First-principles data

Compound; Space group; Case; Method; Remark; Result
amorphous In-Ga-Zn-O (In:Ga:Zn = 1:1:2); -; O atom (neighbours Ga at 1.91 Å (which has 5 O), Zn at 1.92 Å (4 O), In at 2.09 Å (6 O), Zn at 2.43 Å (5 O)), defect-free, quenched sample 3, 1 eV broadening, energy scale calibrated to ZnO's measured peak; r²SCAN with half a core hole; "such values missed their lab check; a learned potential made the glass"; "oxygen K-edge photoabsorption onset (defined by σ reaching 0.25 Mb) 531.84 eV; O K-edge XAS centroid (528–548 eV) 539.00 eV; photon energy of the 1st of 4 absorption maxima at the oxygen K edge 533.6 eV; O K-edge absorption peak energy (2nd of 4 peaks) 535.6 eV; position of the 3rd of 4 oxygen K-edge X-ray absorption peaks 540.4 eV; O K-edge XANES peak energy (peak 4 of 4) 544.6 eV"
4H-SiC; P63mc, No. 186; V_Si–P_C complex, on the hexagonal site of Si and the quasi-cubic site of C, net spin 1 μB at charge 0 and 0 μB at charge -1; HISS; "the same atoms are lower as another defect; the spin is unsure; it has rearranged away from the named sites; one charge would lose its carrier to a band"; "total mass-weighted distortion ΔQ (0/-1) 6.86 amu^½ Å; largest atomic displacement between the 0 and -1 charge states 0.98 Å"